{"compound": "ordered Cd₀.₇₅Zn₀.₂₅S₀.₅Te₀.₅", "space_group": "Cmm2, no. 35", "method": "DFT (r2SCAN)", "elastic Debye temperature θ_D [K]": 200.0}